With AMSET without the carriers' screening of phonons (r²SCAN's bands fitted to HSE06's, with spin-orbit coupling), we obtain for trigonal LiRhSeS (P3m1, No. 156) (temperature: 300, bands: hse06, carriers: holes, doping: 19) an AMSET thermopower at room temperature for 10¹⁹ cm⁻³ hole doping of 478 uV/K. With HSE06 hybrid DFT, we obtain for orthorhombic In(NO₂)Cl₂ (Cmcm, No. 63) a theoretical minimum direct energy gap of 4.55 eV. Calculations on hexagonal zirconium niobium boride ZrNbB₄ (P6/mmm, No. 191) with r2SCAN meta-GGA yield a total magnetic moment per atom of 0.00 μB per atom. Calculations on Bi2MgGeO6 (R3) with r2SCAN meta-GGA yield a mean atomic volume of 12.1 Å³/atom. With r2SCAN meta-GGA, we obtain for orthorhombic indium monoiodide (Cmcm, No. 63) an electronic dielectric constant of 8.20, a lowest Γ-point optical vibrational wavenumber of 18 cm-1, a highest zone-centre vibrational frequency including the LO shift of 108 cm-1 and a mean polar phonon frequency of 37 cm-1. Measurements on it find an electronic permittivity of 7.7. With r²SCAN with independent particles and HSE06's gap, where absorption reaches 1 per μm, we obtain for rhombohedral Hg₆(PF₆)Te₄F₃ (R3̄, No. 148) (remark: by direct transitions alone, 0.18 eV above the indirect gap) a photon energy at α = 1 × 10⁴ cm⁻¹ of 3.99 eV. With r²SCAN+rVV10, we obtain for monoclinic niobium dioxychloride (P2₁/m, No. 11) a formation enthalpy of -2.52 eV per atom. Calculations on trigonal sodium strontium nitride NaSr₂N (P3̄m1, No. 164) with DFT (PBEsol) yield a density of 2.86 g/cm³ and a DOS at the Fermi level of 0.38 per eV per atom. Calculations on rhombohedral cesium copper zinc telluride CsCu₃ZnTe₃ (R3m, No. 160) with r²SCAN+rVV10 yield a formation enthalpy of -0.28 eV per atom. With r2SCAN meta-GGA, we obtain for Ra2Pd (Pa-3) a density of 6.85 g/cm³, a decomposition energy ΔEd (compound minus competing phases) of 68 meV per atom, an atomisation energy per atom of 2.67 eV per atom and a DOS at the Fermi level of 0.26 per eV per atom. Calculations on monoclinic lithium sulfocyanate (C2/m, No. 12) with r²SCAN+rVV10 yield a static εr of 7.1. With optB86b-vdW, we obtain for monoclinic KNbB₂O₆ (Cm, No. 8) a total magnetic moment per atom of 0.00 μB per atom. With PBEsol, Reuss's bound at 300 K, we obtain for cubic SmTm intermetallic (Fd3̄m, No. 227) a PBEsol Reuss bulk modulus KR at room temperature of 41 GPa. Calculations on monoclinic Freon 31 (P2₁, No. 4) with HSE06 hybrid DFT yield a theoretical minimum direct energy gap of 7.74 eV. With r²SCAN, of the electrons alone, at long wavelengths, we obtain for matlockite-type lead bromide fluoride a birefringence of 0.200 and a refractive index n of 2.217. With r2SCAN meta-GGA, we obtain for orthorhombic scandium ruthenium silicide ScRu₂Si₂ (Pbcm, No. 57) (NSP calculation) a formation enthalpy of -0.85 eV per atom. With r2SCAN meta-GGA, we obtain for monoclinic tantalum vanadium oxide TaVO₅ (Cc, No. 9) a total magnetic moment per atom of 0.00 μB per atom. With r2SCAN meta-GGA, we obtain for NaMgTlPb (F-43m) a mean atomic volume of 25.4 Å³/atom. With r²SCAN+rVV10, from the Fermi surface, we obtain for trigonal potassium silver selenide KAg₅Se (P3̄, No. 147) a direction-averaged plasma frequency of 4.26 eV. With r²SCAN+rVV10, we obtain for La5Ge3N (P63/mcm) a theoretical VBM–CBM gap of 0.00 eV. With r²SCAN+rVV10, we obtain for tetragonal lanthanum hydride La₄H₉ (I4/mmm, No. 139) a mean atomic volume of 13.7 Å³/atom. With r²SCAN+rVV10, we obtain for monoclinic Tl₂I₄O₃ (Cm, No. 8) a mean atomic volume of 28.9 Å³/atom. With DFT (PBEsol), we obtain for orthorhombic Ca₂MgCu₂ intermetallic (Immm, No. 71) a lowest principal resistivity ρ_min at room temperature (phonon scattering only) of 9.42 μΩ-cm, a maximum-to-minimum directional resistivity ratio of 1.79 and a 300 K nanowire resistivity for a square cross section 8 nm on a side of 19.8 μΩ-cm. Calculations on cubic PtCu₃Al₈ intermetallic (Pm3̄m, No. 221) with r2SCAN meta-GGA yield a solar absorptance αs (flat surface) of 27 %, a −Re(ε)/Im(ε) at a wavelength of 532 nm of 0.00, a reflectance R at λ = 532 nm of 29 %, a luminous transmittance in daylight (10 nm film) of 54 % and a reflectance difference between polarizations at 532 nm of 0 points.